First-principles data

| Formula | Case | Method | Remark | Result |
|---|---|---|---|---|
| Mo(110)-(2×1)-O (0.5 ML, threefold hollow sites) | reaction MoCl5 → MoCl4* + Cl* at a full inhibitor layer of (dimethylamino)trimethylsilane (bound by SiMe3(NMe2) → SiC3H9* + C2H6N*; 1.1 per nm²), less one molecule per cell,, 1.82 nm² cell, gas at 10 Pa | transition-state theory on optB88-vdW//r2SCAN+rVV10 | not checked against measurements; an upper limit; other bonds change too; with estimated vibrations | log10 of net reaction events per site per second at 250 °C, disregarding competing reactions 4.1; log10 of net reaction events per site per second at 400 °C, disregarding competing reactions 4.1; log10 of net reaction events per site per second at 550 °C, disregarding competing reactions 4.0 |
| bare TiN(100) slab | reaction [C6H5N]H* + Ru(EtCp)(NC4H4) → [C6H5N]Ru(NC4H4)* + EtCpH (Ru(EtCp)(NC4H4) = (ethylcyclopentadienyl)(pyrrolyl)ruthenium) at a full inhibitor layer of aniline (bound by aniline → C6H6N* + ½ H2; 4.5 per nm²), less one molecule per cell,, 1.78 nm² cell, gas at 10 Pa | transition-state theory on rev-vdW-DF2//r2SCAN+rVV10 | not checked against measurements; from a constrained structure, not a true saddle; the final products' energy is unknown; with estimated vibrations | log10 of net reaction events per site per second at 150 °C, disregarding competing reactions -33.3; log10 of net reaction events per site per second at 250 °C, disregarding competing reactions -27.2; log10 of net reaction events per site per second at 350 °C, disregarding competing reactions -22.9 |
| amorphous SiO2 with 4.1 OH per nm² | reaction [C8H17O3P]H* + HfCl4 → [C8H17O3P]HfCl3* + HCl at a full inhibitor layer of octylphosphonic acid (bound by OctPO3H2 + OH* → PC8H18O3* + H2O; 4.1 per nm²), 1.45 nm² cell, gas at 10 Pa | transition-state theory on HSE06-D3(BJ)//r2SCAN+rVV10 | not checked against measurements; a chelated product may be lower; a higher saddle may lie on the way; from a constrained structure, not a true saddle; one patch of a glass that a learned potential made; the separated products may be too high; the slab has a lower form; the top may be a constrained point on the way into the layer; with estimated vibrations | log10 of net reaction events per site per second at 150 °C, disregarding competing reactions -1.7; log10 of net reaction events per site per second at 250 °C, disregarding competing reactions -1.5; log10 of net reaction events per site per second at 350 °C, disregarding competing reactions -1.3 |
| amorphous Al2O3 with 7.2 OH per nm² | reaction O-H* + InMe3 → O-InMe2* + CH4 (InMe3 = trimethylindium) at a full inhibitor layer of aniline (bound by aniline + OH* → C6H6N* + H2O; 4.5 per nm²), less one molecule per cell,, 1.11 nm² cell, gas at 10 Pa | transition-state theory on r2SCAN+rVV10 | not checked against measurements; one patch of a glass that a learned potential made; the slab has a lower form; with estimated vibrations | log10 of net reaction events per site per second at 150 °C, disregarding competing reactions -5.2; log10 of net reaction events per site per second at 250 °C, disregarding competing reactions -4.9; log10 of net reaction events per site per second at 350 °C, disregarding competing reactions -4.6 |
| surface-hydroxylated ($\bar{1}$11)-oriented monoclinic HfO$_{2}$ carrying 2.3 terminally bound and 2.3 bridged OH per nm² | reaction [C6H6N]* + HfCl4 → Cl* + [C6H6N]HfCl3 at a full inhibitor layer of aniline (bound by aniline + OH* → C6H6N* + H2O; 4.6 per nm²), less one molecule per cell,, 1.31 nm² cell, gas at 10 Pa | transition-state theory on HSE06-D3(BJ)//r2SCAN+rVV10 | not checked against measurements; from a constrained structure, not a true saddle; the top may be a constrained point on the way into the layer; with estimated vibrations | log10 of net reaction events per site per second at 150 °C, disregarding competing reactions 0.8; log10 of net reaction events per site per second at 250 °C, disregarding competing reactions 1.4; log10 of net reaction events per site per second at 350 °C, disregarding competing reactions 1.2 |
| hydroxylated hexagonal La$_{2}$O$_{3}$(0001) slab with a surface OH concentration of 10.0 nm⁻² | reaction O-H* + Hf(NMe2)4 → O-Hf(NMe2)3* + HNMe2 (Hf(NMe2)4 = tetrakis(dimethylamido)hafnium), 1.20 nm² cell, gas at 10 Pa | transition-state theory on ωB97M-V//r2SCAN+rVV10 | r2SCAN+rVV10 missed its lab check on sticking probabilities; a lower path may exist; includes a rearrangement of the surface; other bonds change too; the slab has a lower form; the surface has many forms, and lower ones may exist | log10 of net reaction events per site per second at 150 °C, disregarding competing reactions 4.1; log10 of net reaction events per site per second at 250 °C, disregarding competing reactions 4.1; log10 of net reaction events per site per second at 350 °C, disregarding competing reactions 4.0; log10 of net reaction events per site per second at 450 °C, disregarding competing reactions 3.5 |
| bare ruthenium(0001) | reaction [C6H5N]H* + Hf(OtBu)4 → [C6H5N]Hf(OtBu)3* + tBuOH (Hf(OtBu)4 = tetrakis(tert-butoxo)hafnium) at a full inhibitor layer of aniline (bound by aniline → C6H6N* + ½ H2; 1.9 per nm²), 1.57 nm² cell, gas at 10 Pa | transition-state theory on rev-vdW-DF2//r2SCAN+rVV10 | not checked against measurements; with estimated vibrations | log10 of net reaction events per site per second at 150 °C, disregarding competing reactions -0.4; log10 of net reaction events per site per second at 250 °C, disregarding competing reactions -1.4; log10 of net reaction events per site per second at 350 °C, disregarding competing reactions -2.0 |
| W(110)-(2×1)-O (0.5 ML, threefold hollow sites) | reaction MoO2Cl2 → MoO2Cl* + Cl* at a full inhibitor layer of aniline (bound by aniline → C6H6N* + ½ H2; 3.5 per nm²), less one molecule per cell,, 1.70 nm² cell, gas at 10 Pa | transition-state theory on optB88-vdW//r2SCAN+rVV10 | not checked against measurements; an unconfirmed saddle; the product can fall back, so it assumes a further step that takes 1 s; with estimated vibrations | log10 of net reaction events per site per second at 250 °C, disregarding competing reactions -3.8; log10 of net reaction events per site per second at 400 °C, disregarding competing reactions -2.8; log10 of net reaction events per site per second at 550 °C, disregarding competing reactions -2.8 |